DFT results

At the PBEsol level, PbSnO3 (R-3) (+4.5% uniaxial strain along [1-100], other dimensions held) shows an E_strain of 14.32 meV per atom and a uniaxial stress (tension positive) of 6.370 GPa.